{"compound": "trigonal CoN₂F₂", "space_group": "P3̄m1, #164", "method": "r2SCAN+rVV10", "energy offset ΔE to the next same-spin valence band [eV]": 0.00}
{"compound": "orthorhombic Ag₃Au₃In₂", "space_group": "Pmmm, #47", "method": "r2SCAN", "bulk modulus [GPa]": 108}